{"formula": "short-circuited Pt/BaTiO₃/Pt heterostructure (tetragonal P4mm film, all layers (001)-oriented)", "case": "17 cation planes thick, ending in TiO2, fcc Pt strained to fit the film, abrupt single-domain model, with Hf in place of all the outermost cations at its top interface, polarized toward the top interface, reached by spontaneous reversal from the opposite polarity, planes counted from the interface that the polarization points away from", "xc": "r2SCAN+rVV10", "remark": "not checked against measurements", "mean cation Bader charge q_Bader in cation plane 13 [e]": 2.28, "mean cation Bader charge q_Bader in cation plane 14 [e]": 1.56, "mean cation Bader charge q_Bader in cation plane 15 [e]": 2.28, "mean cation Bader charge q_Bader in cation plane 16 [e]": 1.56, "mean cation Bader charge q_Bader in cation plane 17 [e]": 2.47}
{"formula": "short-circuited Cu/PbTiO₃/Cu heterostructure (tetragonal P4mm film, all layers (001)-oriented)", "case": "16 cation planes, TiO₂/PbO terminated (bottom/top), fcc Cu electrodes strained to the film, abrupt monodomain model, P pointing toward the top interface, planes counted from the interface P points away from", "xc": "r2SCAN+rVV10", "remark": "not checked against measurements; the electrode is strained by up to 8.7%", "mean cation Bader charge q_Bader in cation plane 13 [e]": 2.30, "mean cation Bader charge q_Bader in cation plane 14 [e]": 1.43, "mean cation Bader charge q_Bader in cation plane 15 [e]": 2.30, "mean cation Bader charge q_Bader in cation plane 16 [e]": 1.03}
{"formula": "shorted capacitor of tetragonal (P4mm) PbTiO₃ (001) on SrO-ended SrRuO₃(001) and under SrO-ended SrMoO₃(001)", "case": "17 cation planes thick, ending in TiO2, cubic perovskite SrRuO3 and cubic perovskite SrMoO3 strained to fit the film, abrupt single-domain model, polarized away from the top interface, reached by spontaneous reversal from the opposite polarity, planes counted from the interface that the polarization points away from", "xc": "r2SCAN+rVV10", "remark": "not checked against measurements", "mean cation Bader charge q_Bader in cation plane 13 [e]": 2.30, "mean cation Bader charge q_Bader in cation plane 14 [e]": 1.43, "mean cation Bader charge q_Bader in cation plane 15 [e]": 2.30, "mean cation Bader charge q_Bader in cation plane 16 [e]": 1.43, "mean cation Bader charge q_Bader in cation plane 17 [e]": 2.27}
{"formula": "shorted capacitor of tetragonal (P4mm) PbTiO₃ (001) on SrO-ended SrRuO₃(001) and under Pt(001)", "case": "17-cation-plane film with TiO₂ terminations, cubic-perovskite SrRuO₃ and fcc Pt matched to the film in-plane lattice, sharp interfaces, single domain, P pointing toward the bottom interface, planes counted from the top", "xc": "r2SCAN+rVV10", "remark": "not checked against measurements", "mean cation Bader charge q_Bader in cation plane 13 [e]": 2.30, "mean cation Bader charge q_Bader in cation plane 14 [e]": 1.43, "mean cation Bader charge q_Bader in cation plane 15 [e]": 2.29, "mean cation Bader charge q_Bader in cation plane 16 [e]": 1.43, "mean cation Bader charge q_Bader in cation plane 17 [e]": 2.27}
{"formula": "shorted capacitor of tetragonal (P4mm) PbTiO₃ (001) on SrO-ended SrRuO₃(001) and under Pd(001)", "case": "17 cation planes thick, ending in TiO2, cubic perovskite SrRuO3 and fcc Pd strained to fit the film, abrupt single-domain model, polarized toward the top interface, planes counted from the interface that the polarization points away from", "xc": "r2SCAN+rVV10", "remark": "not checked against measurements", "mean cation Bader charge q_Bader in cation plane 13 [e]": 2.32, "mean cation Bader charge q_Bader in cation plane 14 [e]": 1.44, "mean cation Bader charge q_Bader in cation plane 15 [e]": 2.32, "mean cation Bader charge q_Bader in cation plane 16 [e]": 1.44, "mean cation Bader charge q_Bader in cation plane 17 [e]": 2.14}